| Crystal | Space group | Case | Theory | Remark | Result |
|---|---|---|---|---|---|
| AlH3(N(CH3)3) adsorbed on Mo(110) precovered with 10.7 O per nm² | - | 1.12 nm² cell | rev-vdW-DF2 | the layer rearranges into a higher form than its reference, and a lower one may exist; an adsorbed state may be short-lived; it may split as it lands; the layer has a lower arrangement that the search missed | d_min(Al–Mo), adsorbate Al to surface Mo 2.50 Å; d_min(H–Mo), adsorbate H to surface Mo 1.86 Å; d(Al–N) in the adsorbate 1.97 Å; length of the longest C-N bond within the adsorbed species 1.50 Å; length of the longest Al-H bond within the adsorbed species 1.88 Å |
| isolated Al adatom at an Zn-alloyed B-type step edge on Al(111) (Zn in alternate edge sites) | - | - | transition-state theory on PBEsol with r²SCAN+rVV10's prefactor | the same calculation in r2SCAN+rVV10 missed its lab check on barriers; the adatom is metastable, as it's lower once it enters or rearranges the surface; the added element's arrangement is assumed | step-down hop rate per path at 25 °C 6.9e+09 s⁻¹; step-down hop rate per path at 100 °C 2.3e+10 s⁻¹; step-down hop rate per path at 250 °C 9e+10 s⁻¹ |
| rutile (titanium(IV) oxide) | - | Tc-on-Ti substitution, charge -1, spin 1, about D2h symmetry, nucleus: Ti with 6 O at 1.93 to 1.99 Å, 3.58 Å from the atom with the most spin, mean of 4 alike | PBEsol on HSE06 geometries | hardly checked against measurements for such a metal; the orbital term is left out, and may be large | ⁴⁷Ti anisotropic hyperfine coupling b (A∥ = a + 2b) -0.34 MHz |
| amorphous InGaZnO_x (In/Ga/Zn molar ratio 1/3/2) | - | O atom (bonded to 1 In, 1 Ga and 1 Zn at 1.83 to 2.17 Å), undefected host, quenched structure no. 6 | DFT-r2SCAN | such values missed their lab check; a learned potential made the glass | electric quadrupole coupling constant C_Q of the O-17 nucleus 5.34 MHz; asymmetry ηQ of the quadrupole coupling tensor 0.22 |
| ordered Hf0.5Zr0.5O2 | Pc | C-H pair (C(O)–H(i)), 2Hf+2Zr-coordinated O site (mean 2.19 Å), net spin polarization 1 μB in the 0 charge state and 0 μB in the -1 charge state, 0 state taken in its metastable configuration | DFT-r2SCAN | one charge is never the lowest (negative U); such values missed their lab check | Franck–Condon shift dFC in charge state 0, from the geometry of charge state -1 0.95 eV; Huang–Rhys factor for lattice relaxation after the charge-state change -1 → 0, evaluated in charge state 0 27; effective phonon frequency ħΩ for charge state 0 in the 0/-1 configuration coordinate diagram 28 meV; Franck–Condon shift dFC in charge state -1, from the geometry of charge state 0 1.02 eV; Huang–Rhys factor for lattice relaxation after the charge-state change 0 → -1, evaluated in charge state -1 28; effective phonon frequency ħΩ for charge state -1 in the 0/-1 configuration coordinate diagram 30 meV |
| monoclinic zirconium oxide | P2_1/c | Hf-Ti pair (Hf(Zr)–Ti(Zr)), charge -1, spin 1/2, about C1 symmetry, nucleus: Zr with 7 O at 2.06 to 2.29 Å, 3.43 Å from the atom with the most spin | DFT-HSE06 | - | atomic spin population (Voronoi partitioning) 0.003 electrons; s-projected spin magnetization within the atom's PAW sphere 0.001 electrons; Nd↑ − Nd↓ in the atom's PAW sphere 0.002 electrons |
| CHNH2* dissociating to NH2* + CH* on Al/Cu-terminated θ-CuAl2 (101) | - | - | rev-vdW-DF2 | not checked against measurements | ΔrE for separately adsorbed species -0.64 eV |
| N_Si substituent at a Si dangling-bond site with three C back-bonds near the SiO2/4H-SiC(11-20) interface | - | 0.8 Å into the 4H-SiC from interface 2 | DFT-r2SCAN | one site in one model; one charge is only metastable; the same calculation in HSE06 missed its lab check | thermodynamic charge-state transition energy (0/-1) measured from the valence band top of 4H-SiC 2.72 eV; thermodynamic charge-state transition energy (0/-2) measured from the valence band top of 4H-SiC 2.80 eV; thermodynamic charge-state transition energy (-1/-2) measured from the valence band top of 4H-SiC 2.88 eV |
| amorphous In-Ga-Zn oxide (In:Ga:Zn = 5:1:3) | - | Ga atom (bonded to 4 O; 2.71 Å from the defect) at interstitial H (charge -1; as a hydroxyl; nearest metals Zn at 2.6 Å, In at 2.6 Å, Ga at 2.6 Å, Zn at 2.6 Å and Ga at 2.7 Å) | HSE06 on r²SCAN geometries | such values missed their lab check; a learned potential made the glass; it may ionize in a larger cell; metals trap two of the electrons, and in HSE06 such forms are almost never as stable as charge +1; includes a lasting rearrangement of the glass | ⁷¹Ga quadrupolar coupling constant C_Q -22.1 MHz |
| one additional F atom incorporated in an amorphous Ta50Si20N30 matrix | - | averaged over cells, excluding ZPE | PBEsol on rescaled r²SCAN geometries | not checked against measurements; a most stable site has a host atom moved to another place, and a lower one may have been missed; the glass itself settled at a site, which makes this unsure; for H in metallic glasses such barriers are mostly above the measured ones; a learned potential made the glass | Ea for diffusion 2.53 eV |
| AlN(10-10), with one OH on each top Al and one H on each top N | - | surface O atom (bonded to H and Al, and to Al of the adsorbate; donating an H bond to O; level with the adsorbate-free surface's top heavy atom) beside intact adsorbed AlMe2Cl, coverage 1.08 per nm² | r²SCAN+rVV10 | the surface is metastable, as it has a lower form | oxygen–hydrogen bond length 1.01 Å; oxygen–aluminum bond length 1.79 Å; oxygen–aluminum bond distance to the adsorbate 1.87 Å; r(H···O) as hydrogen-bond donor 1.60 Å |
| boron nitride | F-43m | Mg-vacancy pair (Mg(B)–V(N)), charge +1, spin 1/2, about C3v symmetry, nucleus: B with 3 N at 1.48 to 1.49 Å, with the most spin, mean of 3 alike | DFT-HSE06 | in a test radical the isotropic part was over 25% off the all-electron value | ¹¹B Fermi contact term A_iso 7.20 MHz; dipolar hyperfine coupling T of ¹¹B (A∥ = a_iso + 2T) 10.2 MHz |
| cubic BAs | F-43m | Bi on B's site, in its lowest form at each charge | DD-r²SCAN | not checked against measurements | relaxation volume for q = +2, EF at the VBM 29.0 Å3; Ω_rel for q = +2 with EF at the conduction-band minimum 26.9 Å3; formation energy shift per percent of tensile biaxial (001) strain, q = +2, at EF = EV -404 meV/%; strain sensitivity of the charged-state formation energy at the VBM, q = +2, uniaxial tensile stress along [110], signed per unit tensile strain -199 meV/% |
| protonolysis reaction MoCl3I2(g) + HI(g) → MoCl2I3(g) + HCl(g) | - | - | ωB97M-V//ωB97X-D3(BJ) | this method missed its lab check on activation energies | activation enthalpy ΔH‡ at 298 K for the doublet pathway from isolated reactants 35.1 kJ/mol |
| indium monophosphide | - | C-Se pair (C(P)–Se(P)), charge state 0 | DFT-r2SCAN | - | mean Bader charge on 4 P atoms at 5.4 Å from the defect centre -0.83 e; net Bader charge of one phosphorus atom located 6.2 Å from the centre of the defect -0.83 e; net Bader charge of one phosphorus atom located 6.3 Å from the centre of the defect -0.82 e |
| amorphous Ga-Zn mixed oxide with a molar Ga-to-Zn ratio of 5:1 | - | O atom (of a hydroxyl; neighbours Ga at 1.90 Å (which has 4 O), Ga at 1.91 Å (4 O); H at 0.973 Å; 0.97 Å from the defect) at an O vacancy holding two H (charge +2; as one H on metal and a hydroxyl; the missing O was bonded to 2 Ga and 1 Zn; nearest metals Ga at 1.8 Å, Ga at 2.1 Å, Zn at 2.5 Å, Ga at 2.9 Å and Ga at 3.1 Å) | HSE06 ΔSCF on r²SCAN geometries | a learned potential made the glass; without the cell's charged background, about 0.2 eV higher per unit of positive charge | O 1s chemical shift in binding energy, referenced to the average of all O sites in the defect-free film 2.14 eV |
| amorphous SiO2 with 4.1 OH per nm² | - | band of the bend of OH bonded to Si (mixed with the antisymmetric Si-O stretch of OH bonded to Si; the 3rd highest in wavenumber of 3 such; one mode per cell) at the reacting site after the step (O)2Hf(NEtMe)2* + H2O → (O)2Hf(NEtMe)(OH)* + HNEtMe (earlier: Hf(NEtMe)4 binds at O-H and loses NEtMe as HNEtMe, then the grafted group loses NEtMe as HNEtMe to another O-H), 1.5 nm² cell | rev-vdW-DF2 | not checked against measurements; one small patch, and a learned potential made the glass; the product may have lower forms | IR intensity per cell with the field normal to the surface 0.7 km/mol |
| Si0.5Ge0.5(100)(2×1)-H with all dimer atoms singly H-terminated | - | reaction Si-H* + InMe3 → Si-InMe2* + CH4 (ligand exchange on a hydrogen-ended surface), surface supercell of 1.22 nm² | RPBE//r²SCAN+rVV10 | not checked against measurements; one random arrangement of the alloy | Ea from the adsorbed state 1.20 eV; ETS relative to separated reactants 1.53 eV; Eb,rev referenced to the adsorbed products 2.21 eV; overall kinetic barrier for reaction and desorption (largest cumulative climb between any state and a later one) 1.53 eV |
| near-interface Ga-O bond (regular, non-defective) in the Al2O3/In0.5Ga0.5As(110) stack | - | 0.0 Å into the amorphous Al2O3 from interface 1, the upper (110) face of In0.5Ga0.5As against Al2O3, total charge 0, reaction: Ga-O + H2 → Ga-H + H-O | HISS | one path at one site in one model; not checked against measurements | forward activation energy 0.63 eV; ETS − EFS 0.43 eV; ΔE_rxn 0.20 eV |
| gaseous ClNO2 | - | name: nitryl chloride | binary-encounter-Bethe (BEB) theory on G0W0 levels//ωB97X-D3(BJ) | not checked against measurements | rate coefficient for ionization by electron impact (Maxwell–Boltzmann distribution, k_BT_e = 2 eV) 6.7e-17 m³/s; rate coefficient for ionization by electron impact (Maxwell–Boltzmann distribution, k_BT_e = 3 eV) 7.8e-16 m³/s; rate coefficient for ionization by electron impact (Maxwell–Boltzmann distribution, k_BT_e = 5 eV) 6.6e-15 m³/s; rate coefficient for ionization by electron impact (Maxwell–Boltzmann distribution, k_BT_e = 10 eV) 4.2e-14 m³/s |
| near-interfacial V_O center in the Al2O3 (amorphous)/β-Ga2O3(-201) stack | - | within a-Al2O3, 3.7 Å beyond interface 1, first shell of 3 Al | DFT-HSE06 | one site in one model; a lower structure may be missing; this method missed its lab check | effective electron correlation energy, U_eff, of the defect in charge state +1 -0.24 eV |
| corundum (aluminium oxide) | - | Cl-N pair (Cl(O)–N(O)), energetically preferred configuration in each charge state | DFT-HSE06 | not checked against measurements | relaxation volume for q = +1, EF at the VBM 13.6 Å3; Ω_rel for q = +1 with EF at the conduction-band minimum 21.8 Å3 |
| pristine Ta(110) | - | ordered monolayer of the carboxylic acid C12H24O2 (R-COOH → RCOO* + ½ H2, R = undecyl), grafting density 5.21 molecules/nm², 2 per simulation cell | rev-vdW-DF2 | not checked against measurements; a carboxylate has bent over, and binds through its carbon too | per-molecule reaction energy ΔEr (from the uncoated surface and gaseous reactant, ΔEr < 0 favorable) -3.99 eV; area-normalized reaction energy with respect to the uncoated substrate and the vapor (negative values favorable) -20.8 eV/nm² |
| amorphous Ga-Zn mixed oxide with a molar Ga-to-Zn ratio of 1:1 | - | O atom (bonded to 3 Ga; 3.29 Å from the defect) at interstitial H (charge -1; as a hydroxyl; nearest metals Zn at 2.4 Å, Ga at 2.4 Å, Zn at 2.4 Å, Zn at 2.6 Å and Ga at 3.2 Å) | DFT-r2SCAN | not checked against measurements; a learned potential made the glass; metals trap two of the electrons; includes a lasting rearrangement of the glass; without the cell's charged background, about 0.2 eV higher per unit of positive charge; with the core hole its sign may differ | O 1s binding energy shift in the initial-state approximation, relative to the O mean in the pristine film 0.34 eV; O 1s binding energy shift in the initial-state approximation, relative to the same atom without the defect -0.45 eV |